Simulation summary

Crystal	Symmetry	Method	Remark	Electron effective mass [electron masses]
GaCu2BS4	I-4, tetragonal	revPBE+D3(BJ)	doubtful	0.26